Calculated properties

| Formula | Space group | Functional | Result | lab value |
|---|---|---|---|---|
| monoclinic CaBiO2Cl | #11 | HSE06 | electronic contribution to the dielectric constant 3.59; lowest optical phonon frequency at Γ 64 cm⁻¹; highest Γ-point phonon frequency including LO–TO splitting 632 cm⁻¹ | - |
| Tl2Se3Cl2 | C2 | r²SCAN | electronic contribution to the dielectric constant 6.16 | - |
| scheelite-type PbWO4 | #88 | HSE06 | electronic contribution to the dielectric constant 4.25; lowest optical phonon frequency at Γ 48 cm⁻¹; highest Γ-point phonon frequency including LO–TO splitting 943 cm⁻¹ | electronic permittivity 4.3 (single crystal, in the basal plane, 293 K, infrared reflectivity oscillator fit) |
| monoclinic K2MoO3S | #12 | r²SCAN | electronic contribution to the dielectric constant 3.03 | - |
| tetragonal TiSiO4 | #82 | r²SCAN | electronic contribution to the dielectric constant 2.49; lowest optical phonon frequency at Γ 53 cm⁻¹; highest Γ-point phonon frequency including LO–TO splitting 1131 cm⁻¹ | - |
| Li3CuCl4 | Pm-3m | r²SCAN | electronic contribution to the dielectric constant 3.56; lowest optic-mode frequency ω_opt,min 33 cm⁻¹; highest Γ-point phonon frequency including LO–TO splitting 346 cm⁻¹; vibrational frequency of copper moving in phase with its own copies 46 cm⁻¹ | - |
| hexagonal strontium beryllium oxide (SrBe3O4) | #190 | r²SCAN | electronic contribution to the dielectric constant 2.98; lowest optical phonon frequency at Γ 98 cm⁻¹; highest Γ-point phonon frequency including LO–TO splitting 1108 cm⁻¹; mean infrared-active phonon frequency 225 cm⁻¹ | - |
| BaHf(BO3)2 | R-3 | r²SCAN | electronic contribution to the dielectric constant 3.19; lowest optical phonon frequency at Γ 76 cm⁻¹; highest Γ-point phonon frequency including LO–TO splitting 1406 cm⁻¹ | - |
| triclinic ordered Rb0.5Na0.5BeF3 | #1 | r²SCAN | electronic contribution to the dielectric constant 1.82 | - |
| rhombohedral CdCN2 | #166 | HSE06 | electronic contribution to the dielectric constant 3.97; lowest optical phonon frequency at Γ 179 cm⁻¹; highest Γ-point phonon frequency including LO–TO splitting 2257 cm⁻¹ | - |
| monoclinic sodium beryllium fluoride (NaBeF3) | #4 | r²SCAN | electronic contribution to the dielectric constant 1.78 | - |
| hexagonal Zr2N2S | #194 | r²SCAN | electronic contribution to the dielectric constant 8.59; lowest optical phonon frequency at Γ 71 cm⁻¹; highest Γ-point phonon frequency including LO–TO splitting 694 cm⁻¹ | - |
| Th2(CN2)N2 | P-3m1 | r²SCAN | electronic contribution to the dielectric constant 5.58; lowest optical phonon frequency at Γ 92 cm⁻¹; highest Γ-point phonon frequency including LO–TO splitting 2190 cm⁻¹; mean infrared-active phonon frequency 233 cm⁻¹ | - |
| rhombohedral sodium lead oxide (Na2Pb2O3) | #155 | r²SCAN | electronic contribution to the dielectric constant 4.75; lowest optic-mode frequency ω_opt,min -126 cm⁻¹; highest Γ-point phonon frequency including LO–TO splitting 630 cm⁻¹ | - |
| monoclinic cadmium chloride (Cd2Cl3) | #12 | r²SCAN | electronic contribution to the dielectric constant 3.43 | - |
| cubic potassium vanadium oxide (K3VO4) | #198 | r²SCAN | electronic contribution to the dielectric constant 2.68; lowest optic-mode frequency ω_opt,min -56 cm⁻¹; highest Γ-point phonon frequency including LO–TO splitting 899 cm⁻¹ | - |
| tetragonal TlInSe2 | I4/mcm | r²SCAN | electronic contribution to the dielectric constant 8.00; lowest optic-mode frequency ω_opt,min 13 cm⁻¹; highest Γ-point phonon frequency including LO–TO splitting 232 cm⁻¹; largest principal refractive index 2.92; ⟨Z*⟩(In) 2.81 e | - |